Calculated properties

Q: What does MACE-MPA-0 (machine-learned potential) give for La4Hf3ZrO14 in R-3m?
A: The transverse wave speed c<sub>T</sub> in a polycrystalline solid is 3.425 km s⁻¹ and the θ<sub>D</sub> from the mean sound velocity is 467.0 K.

Q: What does DFT-PBEsol give for La<sub>7</sub>Sc in P-6m2, hexagonal?
A: The transverse wave speed c<sub>T</sub> in a polycrystalline solid is 1.555 km s⁻¹ and the θ<sub>D</sub> from the mean sound velocity is 160.9 K.